crystal, method, remark, zero-frequency dielectric constant
amorphous Si61Ca20La19 oxide, r2SCAN, a learned potential made the glass, 8.91
In₀.₆₁Zn₀.₂₄W₀.₁₅O₁.₆ glass, r2SCAN, a learned potential made the glass, 17.3
Zr₀.₅₈Mg₀.₄₂O₁.₅₈ glass, r2SCAN, a learned potential made the glass, 18.7
Hf₀.₈₂Al₀.₁₈Ox glass, r2SCAN, a learned potential made the glass, 17.5
Al₀.₈₂Ti₀.₁₃Ta₀.₀₅Ox glass, r2SCAN, a learned potential made the glass, 11.2
zirconium hafnium barium oxynitride glass (Zr₀.₅₄Hf₀.₃₈Ba₀.₀₈O₁.₂₈N₀.₄₂₇), r2SCAN, a learned potential made the glass, 24.2
hafnium aluminum oxynitride glass (Hf₀.₆₄Al₀.₃₆O₁.₃₀₁N₀.₃₄₆), r2SCAN, a learned potential made the glass, 17.4
Zr₀.₂₁Si₀.₁Te₀.₆₉Ox glass, r2SCAN, a learned potential made the glass, 18.4
hafnium zirconium oxynitride glass (Hf₀.₉₁Zr₀.₀₉O₁.₇₉₇N₀.₁₃₅), r2SCAN, a learned potential made the glass, 20.6
amorphous Si73Al27 oxynitride with 53% N, r2SCAN, a learned potential made the glass, 7.40
Te₀.₇₁Ge₀.₁₆In₀.₁₃ glass, r2SCAN, a learned potential made the glass, 26.2
Hf₀.₅₅Al₀.₄₅O₁.₇₈ glass, r2SCAN, a learned potential made the glass, 15.2